Calculated properties

Within HISS, H interstitial in amorphous In-W-Zn-O (In:W:Zn = 3:1:2) (site mean) (remark: a learned potential made the glass; not checked against measurements; single trapped electrons weren't searched, and may be lower in hybrids) is found to have a transition level below conduction band (+1/-1) of 0.23 eV, a transition level below conduction band (+1/-1, after any downhill hop at each charge) of 0.24 eV and a transition level below conduction band (+1/-1, counting only the hydride at -1) of -0.03 eV.
Within r2SCAN meta-GGA, interstitial H in amorphous In-Ga-Mg oxide (In:Ga:Mg = 1:1:1) (154-atom sample no. 1) (remark: a learned potential made the glass; not checked against measurements; the RPA puts such levels lower in energy; corrected for the glass's own relaxation) is found to have a transition level below conduction band (+1/-1, between each charge's most stable site, counting only the hydride at -1) of -0.67 eV and a transition level below conduction band (+1/-1, between each charge's most stable site) of -0.09 eV.
Within HSE06 hybrid DFT, an H-occupied O vacancy in amorphous Ga-Sn oxide with Ga:Sn = 1:1 (site mean) (remark: a learned potential made the glass; not checked against measurements; the RPA puts such levels lower in energy; some of its traps are shallow in r2SCAN, and may ionise in a larger cell; at some sites another trap is over 1 eV lower) is found to have a transition level below conduction band (+1/-1) of -0.54 eV and a transition level below conduction band (+1/-1, after any downhill hop at each charge) of -0.72 eV.
the F-for-O substitution in amorphous Ga-Zn oxide with 5 Ga to every 1 Zn (averaged over 4 sites where the replaced O was coordinated by 2 Ga and 1 Zn) was studied in HSE06 hybrid DFT (remark: a learned potential made the glass; not checked against measurements), where its transition level below conduction band (+1/-1) equals -0.12 eV.
Within HSE06 hybrid DFT, isolated O adatom on an unsupported hBN monolayer (remark: the carrier is lower when delocalised; the conduction band edge is a weakly bound state; such values missed their lab check) is found to have a transition level below conduction band (+1/0) of 7.09 eV.
H interstitial in amorphous In-Sn-Zn-O (In:Sn:Zn = 3:1:2) (mean over samples) was studied in HISS (remark: a learned potential made the glass; not checked against measurements; some of its traps are shallow in r2SCAN, and may ionise in a larger cell), where its transition level below conduction band (+1/-1, between each charge's most stable site) equals -0.44 eV.
Within DD-PBE0, the F-for-O substitution in amorphous In-Ga oxide with 1 In to every 5 Ga (O site, d(Ga–O) = 1.84, 1.87 Å and d(In–O) = 2.09 Å in the defect-free cell) (remark: a learned potential made the glass; not checked against measurements; one site in one model; one of its charges may have a lower form; includes a lasting rearrangement of the glass) is found to have a transition level below conduction band (+1/-1) of -0.10 eV.
O interstitial in amorphous In-Ga-Zn-O (In:Ga:Zn = 1:2:1) (at a site where it rests at charge 0 as a peroxide ion, with O bonded to Ga at 1.93 Å, Zn at 1.99 Å, and O bonded to Ga at 1.84 Å) was studied in r2SCAN meta-GGA (remark: a learned potential made the glass; not checked against measurements, and a related check on crystals missed; the RPA puts such levels lower in energy; one site in one model), where its transition level below conduction band (0/-2) equals 1.02 eV.
an interstitial O2 molecule in amorphous Ga-Zn oxide (Ga:Zn = 2:1) (at a site beside a void where it rests at charge 0 as a triplet O2 molecule, with O bonded to no metal, and O bonded to no metal) was studied in HSE06 hybrid DFT (remark: a learned potential made the glass; not checked against measurements, and a related check on crystals missed; one site in one model), where its transition level below conduction band (0/-2) equals 1.05 eV, its transition level below conduction band (0/-1) equals 0.88 eV and its transition level below conduction band (-1/-2) equals 1.23 eV.
interstitial O in amorphous In-Ga-Zn oxide (In:Ga:Zn = 1:3:6) (at a site where it rests at charge 0 as a peroxide ion, with O bonded to Zn at 1.92 Å, Zn at 1.95 Å, Zn at 2.24 Å, and O bonded to Zn at 1.98 Å, Zn at 2.10 Å) was studied in HSE06 (relaxed in HSE06) (remark: a learned potential made the glass; not checked against measurements, and a related check on crystals missed; one site in one model; includes a lasting rearrangement of the glass), where its transition level below conduction band (0/-1) equals 1.53 eV, its transition level below conduction band (-1/-2) equals 1.36 eV, its transition level above valence band (0/-2) equals 1.46 eV, its transition level above valence band (0/-1) equals 1.38 eV and its transition level above valence band (-1/-2) equals 1.54 eV.
the Cl-for-O substitution in amorphous In-Zn oxide with 1 In to every 5 Zn (on the site of a host O formerly bound to Zn (1.96 Å), Zn (1.99 Å), Zn (2.01 Å) and Zn (2.09 Å)) was studied in DD-PBE0 (remark: a learned potential made the glass; not checked against measurements; one site in one model; one of its charges may have a lower form; the ion has left its site, so it's more like an interstitial near a neutral vacancy; includes a lasting rearrangement of the glass), where its transition level below conduction band (+1/-1) equals -0.96 eV.
Within DD-PBE0, an O vacancy in amorphous In-Nb oxide (In:Nb = 5:1) (mean over sites) (remark: a learned potential made the glass; not checked against measurements; single trapped electrons weren't searched, and may be lower in hybrids; some of its traps are shallow in r2SCAN, and may ionise in a larger cell; at some sites another trap is over 1 eV lower) is found to have a transition level below conduction band (+2/0) of 0.02 eV and a transition level below conduction band (+2/0, after any downhill hop at each charge) of -0.02 eV.
interstitial O in amorphous Ga-Zn oxide (Ga:Zn = 1:2) (mean over sites) was studied in HSE06 (relaxed in HSE06) (remark: a learned potential made the glass; not checked against measurements, and a related check on crystals missed; the RPA puts such levels lower in energy), where its transition level below conduction band (0/-2) equals 1.35 eV.
Within r2SCAN meta-GGA, O interstitial in amorphous In-Ga-Zn-O (In:Ga:Zn = 2:1:3) (at a site where it rests at charge 0 as a peroxide ion, with O bonded to Zn at 1.98 Å, Zn at 2.06 Å, Zn at 2.07 Å, and O bonded to Zn at 1.92 Å, In at 2.20 Å) (remark: a learned potential made the glass; not checked against measurements, and a related check on crystals missed; a single hole may be bound too weakly; one site in one model) is found to have a transition level below conduction band (0/-1) of 0.54 eV, a transition level below conduction band (-1/-2) of 0.81 eV, a transition level above valence band (0/-1) of 0.59 eV and a transition level above valence band (-1/-2) of 0.32 eV.
Within HSE06 hybrid DFT, oxygen vacancy (V_O) in amorphous indium gallium zinc oxide with In:Ga:Zn = 3:2:1 (O coordination 2 In + 2 Ga, mean of 4 sites) (remark: a learned potential made the glass; not checked against measurements; the RPA puts such levels lower in energy; some of its traps are shallow in r2SCAN, and may ionise in a larger cell; at some sites another trap is over 1 eV lower) is found to have a transition level below conduction band (+2/0) of -0.34 eV.
Within r2SCAN meta-GGA, the N_O defect in a-In-Ga-Zn-O with a cation ratio of In:Ga:Zn = 2:2:1 (O site, d(Ga–O) = 1.85, 1.86 Å and d(In–O) = 2.25 Å in the defect-free cell) (remark: a learned potential made the glass; not checked against measurements, and a related check on crystals missed; a single hole may be bound too weakly; one site in one model) is found to have a transition level below conduction band (+1/0) of 0.40 eV and a transition level above valence band (+1/0) of 0.89 eV.